PET-MAD-S 1.6 (machine-learned potential) predicts that TiAg4Al intermetallic (Cmmm) has a highest zone-centre vibration of the computed cell of 239.2 cm⁻¹.

MACE-MPA-0 (machine-learned potential) predicts that Ga2In2Ca4P3N (I4mm) has a highest zone-centre vibration of the computed cell of 631.5 cm⁻¹ and an energy of mixing from Ca2InGaN2 and Ca2InGaP2 in the P4mm structure of 47.01 meV/atom.

MACE-MPA-0 (machine-learned potential) predicts that Lu3InS6 (lutetium indium sulfide) (R-3) has a highest zone-centre vibration of the computed cell of 327.5 cm⁻¹.

r²SCAN predicts that Pb2Th2IBr11 (P1) has a highest zone-centre vibration of the computed cell of 204.0 cm⁻¹ and an energy of mixing from ThPbI6 and ThPbBr6 in the P-31c structure of 1.686 meV/atom.

MACE-MPA-0+D3(BJ) (machine-learned potential) gives Na5LiO6 (sodium lithium oxide) (R32) a highest zone-centre vibration of the computed cell of 757.4 cm⁻¹.

PET-MAD-S 1.6 (machine-learned potential) predicts that Y4BiTe3 (yttrium bismuth telluride) (Cmmm) has a highest zone-centre vibration of the computed cell of 160.5 cm⁻¹.

SevenNet-l3i5 (machine-learned potential) predicts that MnSrBa2S4O2 (I4/mmm) has a highest zone-centre vibration of the computed cell of 518.3 cm⁻¹.

PET-MAD-S 1.6 (machine-learned potential) gives Fr2MgSe2 (francium magnesium selenide) (Ibam) a highest zone-centre vibration of the computed cell of 316.6 cm⁻¹.

r²SCAN gives LiGaO2 (lithium gallium oxide) (R3m) a highest zone-centre vibration of the computed cell of 757.0 cm⁻¹.

PET-OMat-S (machine-learned potential) gives Rb2InBiI6 (rubidium indium bismuth iodide) (Fm-3m) a highest zone-centre vibration of the computed cell of 113.0 cm⁻¹.

PET-OMat-S (machine-learned potential) predicts that CdSn2TeS2 (Cmcm) has a highest zone-centre vibration of the computed cell of 246.7 cm⁻¹.

MACE-MPA-0 (machine-learned potential) gives ordered Sn0.25Si0.75O2 (P3m1) a highest zone-centre vibration of the computed cell of 1193 cm⁻¹.